Computed values

* rhombohedral YLuSe2F2 (space group R-3m, #166), neutral F-site vacancy, 24-atom cell, from the pure elements: PET-MAD-S 1.6 (machine-learned potential) formation energy 5.2 eV
* hexagonal ScCu2N2Cl (space group P-6m2, #187), Sc-site Zr, 1 in 4: r2SCAN density of states within about 0.4 eV of the Fermi level 0.743 states/eV per atom
* PtNiGeSi (space group Pmc21), (010) surface, 11.8 Å film: PBEsol mean distance to the nearest neighbour 2.336 Å, distance between the film's outermost nuclei 10.28 Å, shortest distance between two atoms 2.300 Å
* Si2CGe (space group Pmn21): r2SCAN volume 16 Å³/atom
* HfSiC2 (space group P63mc), (11-20) surface, 5.0 Å film: LDA (remark: doubtful: it includes the strain energy of another functional's geometry) surface energy 2.1 J/m2
* W2MoGe2Si4 (space group Fmm2): r2SCAN volume 14 Å³/atom
* orthorhombic TiS2 (space group Pca21, #29): PBE theoretical smallest direct gap 0.516 eV
* (010)-oriented monoclinic SnGeSTe surface (space group Cm, #8), 6.3 Å film: PBE mean distance to the nearest neighbour 2.600 Å, distance between the film's outermost nuclei 4.301 Å, shortest distance between two atoms 2.207 Å
* CuAl3 (space group Pm-3m), (111) surface, 9.0 Å film: LDA work function 4.2 eV
* (110)-oriented γ-TiAl surface (space group P4/mmm, #123), 8.0 Å film: LDA (VWN) (remark: doubtful: it includes the strain energy of another functional's geometry) surface energy 1.9 J/m2
* PtAu (space group P-6m2), (11-20) surface, 4.2 Å film: PBE (remark: doubtful: it includes the strain energy of another functional's geometry) surface energy 1.4 J/m2
* alpha-Ta2C (space group P-3m1), (10-10) surface, 8.0 Å film: PBEsol surface energy 3.9 J/m2